Calculated properties

LiMgPtAs (F-43m) | HSE06 | E_form -0.70 eV per atom
orthorhombic HgK2S2SnTe2 (#42) | PBEsol | E_form -0.51 eV per atom
rhombohedral Al2BaO6Zr (#155) | WC (remark: doubtful: it includes the strain energy of another functional's geometry) | E_form -3.09 eV per atom
NbMn8Ni3 (P3m1) | vdW-DF-C09 (remark: doubtful: it includes the strain energy of another functional's geometry) | E_form 0.05 eV per atom
tetragonal ordered LiCl0.5I0.25Br0.25 (#82) | r2SCAN | E_form -1.87 eV per atom
InGeP (P3m1) | PBEsol | E_form -0.11 eV per atom
Sc2SnGeO5 (P3m1) | LDA (remark: doubtful: it includes the strain energy of another functional's geometry) | E_form -2.46 eV per atom
In3GaP2Sb2 (Amm2) | r2SCAN | E_form -0.24 eV per atom
NaLiSnF6 (P312) | PBEsol | E_form -2.71 eV per atom
trigonal MoO6SrTe (#149) | HSE06 | E_form -1.82 eV per atom
Ti3NbCN2 (Imm2) | MS-B86bl (remark: doubtful: it includes the strain energy of another functional's geometry) | E_form -1.13 eV per atom
tetragonal ordered Ba0.5Sr0.5HfO3 (#121) | r2SCAN | E_form -3.74 eV per atom
Zr4PdNi (I422) | optB88-vdW | E_form -0.42 eV per atom
monoclinic HfO9Pb3Ti2 (#6) | r2SCAN | E_form -2.67 eV per atom
orthorhombic ordered In0.8Al0.2P0.2Sb0.8 (#44) | SCAN+rVV10 (remark: doubtful: it includes the strain energy of another functional's geometry) | E_form -0.17 eV per atom
orthorhombic PdSiV (#62) | PBEsol | E_form -0.55 eV per atom